crystal	symmetry	system	theory	remark	result
TiO(C₂H₅NO₂)₂(H₂O)₃²⁺ (aq)	-	octahedral, singlet, ligand bound by 2 carboxyl O, protonated at amine N ×2; ligand, in any protonation state: glycinate	ωB97M-V/SMD//B3LYP-D4 with 12 explicit outer waters	-	total outer-water charge (IAO) 0.45 e
solid Al3(C6H18PSi2)3H6 (C6H18PSi2 has SMILES C[Si](C)(C)[P-][Si](C)(C)C)	-	molecular crystal, space group P63	rev-vdW-DF2	this method missed its lab check on differences between like compounds; melting and decomposition are ignored; this method overstates metal-organics' vapor pressures, on average over tenfold; this functional's sublimation energies depend on the pseudopotentials	decimal logarithm of the saturated vapour pressure in Pa at 25 °C -10.1; decimal logarithm of the saturated vapour pressure in Pa at 200 °C 0.6; decimal logarithm of the saturated vapour pressure in Pa at 250 °C 2.3; decimal logarithm of the saturated vapour pressure in Pa at 300 °C 3.7; temperature giving 1 Torr saturation vapor pressure over the solid 518 K
In at the (10-13)[1-210] symmetric tilt grain boundary in hcp Ru	-	substituting for Ru 2.3 Å from the boundary plane, one solute atom per 0.67 nm²	r2SCAN	this method missed its lab check	solute segregation energy, referenced to a substitutional site in bulk Ru (negative values favour segregation) -0.40 eV
Pt(111) surface with a 1/4 ML (2×2) oxygen overlayer in fcc hollow sites	-	C atom (in C10H9Ru; bonded to 2 C and Ru, and to Pt of the surface) of the adsorbed product of the step RuCp2 → C10H9Ru* + H* (RuCp2 dissociates at a C-H bond of a ring), adsorbate coverage of 0.94 per nm²	r²SCAN ΔSCF on r²SCAN+rVV10 geometries	not checked against measurements; the program warned about the relaxation's electronic state; the product may have lower forms	C 1s core-level shift relative to C bonded to H, 2 C and Ru in gas-phase RuCp2 (adsorbate-free surface's work function added) 0.07 eV; initial-state part of the C 1s shift (relative to C bonded to H, 2 C and Ru in gaseous RuCp2, after adding the adsorbate-free surface's work function) 2.95 eV; final-state (screening) part of the C 1s shift (relative to C bonded to H, 2 C and Ru in gaseous RuCp2, after adding the adsorbate-free surface's work function) -2.88 eV
gas-phase oxidative addition Ru(acac)2(CO) + N2H4 → Ru(acac)2(NH2)2(CO)	-	acac: acetylacetonate	PBE0-D3(BJ)//ωB97X-D3(BJ)	the same calculation in ωB97M-V missed its lab check on activation energies; spin-contaminated	enthalpy of the singlet transition state for step 1 of 2 relative to the separated reactants at 298 K 24.3 kJ/mol
the reaction Ni(dmap)2(g) + 3 SiH2Cl2(g) → NiSi2(s) + CH3N(CH3)CH2C(CH3)O(g) + CH3CHCH2(g) + CH3NCH2(g) + SiCl2(g) + H2(g) + 4 HCl(g) + H2O(g)	-	dmap: 1-dimethylamino-2-propoxide	ωB97M-V with measured sublimation enthalpies and rev-vdW-DF2's formation energy of the solid	this method missed its lab check	reaction enthalpy at 298 K 4.42 eV
α-quartz silicon dioxide	P3₂21	pair made of silicon-site germanium and an oxygen vacancy defect, M_tot = 1 μ_B at q = +1, M_tot = 0 μ_B at q = 0, metastable state at q = 0	DD-r²SCAN	one charge is never the lowest (negative U); such values missed their lab check	vertical luminescence energy for conduction-band electron capture, initial defect charge +1 3.61 eV; vertical optical transition energy for electron ionization at q = 0 6.78 eV; classical (Franck-Condon) emission energy for radiative hole capture at charge 0 3.80 eV; Franck-Condon photoionization energy for hole release from charge +1 6.98 eV
CF₂ on AlN(0001) carrying F at a 3:4 ratio to the top Al atoms	-	coverage 1.00 per nm², reacted: split into C (on Al and N) and 2 × F (on Al), 2 C-F bonds opened	rev-vdW-DF2//r²SCAN+rVV10	not checked against measurements; the slab has an unscreened polarization field; other products may be lower	reaction energy for chemisorption from the gas, with reaction at the surface (negative = exothermic) -4.34 eV